DFT results

[HISS] an N vacancy near the interface of Si3N4 on Si(001), 2.1 Å into the amorphous Si3N4 from interface 1 (remark: one site in one model; a lower state of another sort isn't counted; the same calculation in HSE06 missed its lab check): (+1/0) charge transition level above the Si VBM = 0.74 eV
[HSE] near-interface V_O in a HfO₂/SiO₂/Si(001) heterostructure, 0.1 Å deep in a-SiO₂ beyond interface no. 3 (second interface of SiO₂ with HfO₂), site bound to 3 Hf (remark: one site in one model; this method missed its lab check): (+1/0) charge transition level above the Si VBM = 0.36 eV, EC − Et (+1/0, Si) = 0.77 eV, trap energy ET − EV for the +1/0 transition, with respect to the a-HfO₂ valence band = 3.58 eV, energy from the +1/0 transition level up to the amorphous HfO₂ CBM = 1.98 eV, trap energy ET − EV for the +1/0 transition, with respect to the a-SiO₂ valence band = 4.22 eV, energy from the +1/0 transition level up to the amorphous SiO₂ CBM = 3.26 eV
[HISS] O_i close to the Si(110)–SiO₂ boundary, 3.2 Å into the amorphous SiO2 from interface 1, bonded to 2 Si at charge 0, bonded to 1 H + 1 Si at charge -2 (remark: one site in one model; one charge is only metastable; its rebonding leaves an atom further out short of a bond; the defect moves or rebonds away from this site; not converged with the cell's size; the same calculation in HSE06 missed its lab check): (0/-2) charge transition level above the Si VBM = 1.81 eV, (-1/-2) charge transition level above the Si VBM = 1.56 eV
[r²SCAN] silicon vacancy with 2 added hydrogen atoms near the interface of Si₄O₅N₂ on silicon(001), 1.0 angstroms inside the silicon from interface 1 (remark: one site in one model; one charge is only metastable; includes a wider rearrangement of the stack; the same calculation in HSE06 missed its lab check): (+2/0) charge transition level above the Si VBM = -0.65 eV, (+1/0) charge transition level above the Si VBM = -0.69 eV, (0/-1) charge transition level above the Si VBM = 1.59 eV, (0/-2) charge transition level above the Si VBM = 1.39 eV